* Li4SrN2 (I41/amd): PBEsol heat of formation -0.5 eV per atom
* ordered Ag₂Te₀.₅Se₀.₅ (P2₁, No. 4): r2SCAN theoretical E_g 0.0 eV
* PrSeF (P4/nmm), on the lattice of PrSF: HSE06 net spin moment 0.7 μB/atom
* BaMgTl₂Cl₆ (R-3, No. 148): MACE-MPA-0 (machine-learned potential) elastic constant C44 8.87 GPa, isotropic Poisson ratio (VRH) 0.319, longitudinal sound velocity v_l (polycrystalline) 2.700 km s⁻¹, transverse elastic wave velocity in the polycrystal 1.391 km s⁻¹, Debye temperature from elastic wave velocities 145.7 K
* C15 NaPt₂: r2SCAN heat of formation -0.4 eV per atom
* HfRuIBr5 (Cm): r2SCAN+D3(BJ) (remark: doubtful) hole conductivity effective mass (directional harmonic mean) 5.671 m_0
* Al (Cmcm, No. 63): MS-PBEl density of states N(E) averaged over approximately E_F ± 0.2 eV 0.379 states/eV per atom, average Fermi velocity 13.03 10⁵ m/s
* FeRuIr₆ (Cmmm, No. 65): HISS (remark: not the ground state) theoretical E_g 0.0 eV
* Lu₅YO₉ (P3m1, No. 156), fixed La₅YO₉ cell: HSE06 theoretical E_g^dir 4.277 eV
* LuAg2In (I4/mmm): PBEsol heat of formation -0.4 eV per atom
* Sn₃S₃Se₂Te (P3m1, No. 156): rVV10 elastic constant C33 32.34 GPa, elastic constant C44 8.10 GPa, isotropic Poisson ratio (VRH) 0.313
* Cs2Ca2AsBi (P4mm): vdW-DF theoretical E_g 1.1 eV